Computed values

Formula	Space group	Case	Functional	Remark	Segregation energy (on the site nearest the fault plane, negative if bound) [eV]
cubic Au	Fm-3m, no. 225	P_Au at the (111) intrinsic stacking fault	r2SCAN (VASP)	not checked against measurements; a lower structure may be missing	-0.069